[r2SCAN] Al2CuZr (R-3m): mean Bader charge (Zr) = 1.19 e, mean Bader charge (Cu) = -1.88 e, mean Bader charge (Al) = 0.35 e